DFT results

## Cu2 Se4 W1 (space group #121)
r2SCAN+rVV10 results
energy of formation: -0.36 eV per atom

## Bi1 Nb5 O15 (space group #2)
r2SCAN results
shear modulus: 57 GPa
Young's modulus: 155 GPa

## Al4 B4 Ba1 O14 Pb1 (space group #38)
r2SCAN results
bulk modulus: 89 GPa

## Ba1 La2 Mg1 Se5 (space group #140)
HSE06 results
theoretical band gap: 1.66 eV

## La2 Pb6 Pd1 (space group #225)
r2SCAN results
bulk modulus: 52 GPa

## HfNi2Pt (space group Cmcm)
r2SCAN results
net moment: 0.00 μB per atom

## tetragonal CsN3 (space group I4/mcm)
r2SCAN+rVV10 results
net moment: 0.00 μB per atom

## F1 O1 Sc1 (space group #84)
r2SCAN+rVV10 results
mean surface energy of the equilibrium shape: 0.89 J/m²
share of the equilibrium shape on its main form of face: 55 %
flatness of the equilibrium shape: 1
elongation of the equilibrium shape: 1.98
sphericity of the equilibrium shape: 0.84
formation energy of a 5 nm particle: -3.963 eV per atom

## NdYAl2O6 (space group P21/m)
HSE06 results
remark: 4f levels left out
theoretical band gap: 6.42 eV

## V3GaC2 (space group P63/mmc)
r2SCAN results
volume: 10.8 Å³ per atom

## Co1 Ge2 Sm1 (space group #63)
r2SCAN results
volume: 18.0 Å³ per atom

## Ba2Sr2NiFeMo2O12 (space group Pmmm)
r2SCAN results
net moment: 0.10 μB per atom